First-principles data

Within r²SCAN ΔSCF on r²SCAN+rVV10 geometries, an O atom (bonded to C, and to 2 Al and Ru of the surface) of intact adsorbed acetone on clean RuAl(110) slab (adsorption density 1.00 nm⁻²) (remark: its lab check passed, but had no case like this) is found to have an O 1s core-level binding energy relative to E_F (calibrated against one experimental peak) of 531.75 eV. Within transition-state theory on PBEsol, a tungsten adatom on palladium (111) (remark: the same calculation in r2SCAN+rVV10 missed its lab check on barriers; only a scale, as the barrier is under 3 kT) is found to have a hopping rate per path in the easiest direction at 25 °C of 2.3e+11 s⁻¹, a hopping rate per path in the easiest direction at 100 °C of 3.7e+11 s⁻¹, a hopping rate per path in the easiest direction at 250 °C of 6.3e+11 s⁻¹ and a hopping rate per path in the easiest direction at 400 °C of 8.5e+11 s⁻¹. bond cleavage in isolated Ni(CO)2(PH3)⁻ giving Ni(CO)2⁻ + PH3 was studied in ωB97M-V//ωB97X-D3(BJ) (remark: not checked against measurements; the double hybrid and the other functionals disagree), where its dissociation energy (T = 0 K) equals 1.04 eV. Within r²SCAN+rVV10//rev-vdW-DF2, Al(Me-amd)(CH3)2 adsorbed on Al-terminated θ-CuAl2(001) (Me-amd: N,N'-dimethylacetamidinate) (remark: the same calculation in rev-vdW-DF2 missed its lab check on binding energies; some starts fell apart, so it may be short-lived) is found to have a harmonic free energy of adsorption at 10 Pa and 200 °C of -0.27 eV, a harmonic free energy of adsorption at 10 Pa and 300 °C of 0.08 eV and a harmonic free energy of adsorption at 10 Pa and 400 °C of 0.44 eV.